{"formula": "YRhBi2", "sg": "P4/nmm", "xc": "PBEsol", "average DOS within approximately ±0.2 eV of the Fermi level [states/eV per atom]": 0.642, "Voigt–Reuss–Hill shear modulus [GPa]": 28.67, "Young's modulus (Voigt–Reuss–Hill average) [GPa]": 76.43, "second-order elastic constant C11 [GPa]": 116.8, "second-order elastic constant C12 [GPa]": 59.41, "second-order elastic constant C13 [GPa]": 53.60}
{"formula": "HfTi₇C₄N₄", "sg": "R3m, rhombohedral", "xc": "revTPSS", "remark": "doubtful: it includes the strain energy of another functional's geometry", "enthalpy of formation [eV per atom]": -1.42}
{"formula": "Pd₄Au", "sg": "Immm, orthorhombic", "xc": "r2SCAN+SOC", "average DOS within approximately ±0.4 eV of the Fermi level [states/eV per atom]": 1.462}
{"formula": "K₃Na₃Bi₂(11-20)", "sg": "P3m1, trigonal", "case": "11.3 Å film", "xc": "HSE06", "specific surface energy [J m⁻²]": 0.27}
{"formula": "Ta₂VO₆(11-20)", "sg": "P-31m, trigonal", "case": "5.2 Å film", "xc": "PET-OMat-S (machine-learned potential)", "specific surface energy [J m⁻²]": 1.17}
{"formula": "Pt8Zn4SiGe3", "sg": "Cm", "xc": "r2SCAN", "enthalpy of formation [eV per atom]": -0.52}
{"formula": "Ca₂Pd₆Ge₃", "sg": "P-62m, hexagonal", "xc": "PBEsol", "atomic volume [Å³/atom]": 17.9}
{"formula": "CrWN₂", "sg": "Cm, monoclinic", "case": "substitutional H on the N site (site 2 of 2), 1 in 16", "xc": "PBEsol+DMFT", "maximum long-time d-shell magnetic moment in the paramagnetic phase [μ_B]": 2.500, "largest instantaneous d-shell magnetic moment [μ_B]": 2.849}